With r2SCAN, we obtain for tetragonal CaSc4Zn5 (110) in P4/mmm, tetragonal (4.7 Å thick film) an electronic density of states near the Fermi level (within about 0.2 eV) of 1.259 states/eV per atom.
Calculations on tetragonal Ta2VMo3 in P4/mmm, tetragonal with HSE06 yield an electronic density of states near the Fermi level (within about 0.2 eV) of 0.627 states/eV per atom.
Calculations on monoclinic Y2ZnSn in P2_1/m, monoclinic with r²SCAN+D3(BJ)-ATM yield an electronic density of states near the Fermi level (within about 0.2 eV) of 0.886 states/eV per atom.
With optB88-vdW, we obtain for cubic AuAgSb (110) in F-43m, cubic (13.6 Å thick film) an electronic density of states near the Fermi level (within about 0.2 eV) of 0.396 states/eV per atom.
Calculations on monoclinic Sr2Ni2As2N (010) in C2/m, monoclinic (7.9 Å thick film) with PBEsol yield an electronic density of states near the Fermi level (within about 0.2 eV) of 0.480 states/eV per atom.
With HSE03, we obtain for rhombohedral Rh2Pd3 (0001) in R-3m, rhombohedral (11.1 Å thick film) an electronic density of states near the Fermi level (within about 0.2 eV) of 1.519 states/eV per atom.
With HSE06, we obtain for hexagonal Y3Ir2NiAl3 (10-10) in P-62m, hexagonal (6.0 Å thick film) an electronic density of states near the Fermi level (within about 0.2 eV) of 0.559 states/eV per atom.
With LDA, we obtain for orthorhombic LaY4P5 in Immm, orthorhombic an electronic density of states near the Fermi level (within about 0.2 eV) of 0.111 states/eV per atom.
Calculations on the (110) surface of Ta4W5Mo in P4/mmm (4.5 Å film) with HSE06 yield an electronic density of states near the Fermi level (within about 0.2 eV) of 0.992 states/eV per atom.
With r2SCAN, we obtain for tetragonal Au5Cu4Ge in P4/mmm, tetragonal an electronic density of states near the Fermi level (within about 0.2 eV) of 0.291 states/eV per atom, an elastic constant C11 of 142.8 GPa, an elastic constant C12 of 128.5 GPa, an elastic constant C13 of 141.6 GPa, an elastic constant C33 of 129.8 GPa and an elastic constant C44 of 22.91 GPa.
Calculations on orthorhombic Sr2Au (001) in Pnnm, orthorhombic (6.7 Å thick film) with r²SCAN+SOC yield an electronic density of states near the Fermi level (within about 0.2 eV) of 0.759 states/eV per atom.
Calculations on orthorhombic TiIrGe (010) in Pnma, orthorhombic (5.9 Å thick film) with r²SCAN+rVV10 yield an electronic density of states near the Fermi level (within about 0.2 eV) of 0.623 states/eV per atom.